Calculated properties

r2SCAN run on H_O in a-SnZnO (Sn:Zn = 1:2) (remark: a learned potential made the glass; not checked against measurements; the RPA puts such levels lower in energy; some of its traps are shallow in r2SCAN, and may ionise in a larger cell) finished: standard deviation of the ε(+1/-1) transition level across defect sites = 0.32 eV, site-to-site standard deviation of the +1/-1 thermodynamic transition level, allowing any energy-lowering hop in each charge state = 0.28 eV
r2SCAN run on interstitial O in non-crystalline In-Zn oxide of metal ratio In:Zn = 5:1 (remark: a learned potential made the glass; not checked against measurements, and a related check on crystals missed) finished: standard deviation of the ε(0/-2) transition level across defect sites = 0.13 eV, standard deviation of ε(0/-2) − E_VBM across sites = 0.19 eV
HSE06 run on H_i defect in amorphous In-Si-Zn oxide, cation ratio In:Si:Zn = 3:1:2 (remark: a learned potential made the glass; not checked against measurements; the RPA puts such levels lower in energy) finished: std. dev. among sites of the +1/-1 transition energy level (only hydride sites kept for q = -1) = 0.29 eV
HSE06 run on O-site Cl in amorphous Ga-Zn mixed oxide ([Ga]:[Zn] = 2:1) (remark: a learned potential made the glass; not checked against measurements; some of its traps are shallow in r2SCAN, and may ionise in a larger cell) finished: standard deviation of the ε(+1/-1) transition level across defect sites = 0.36 eV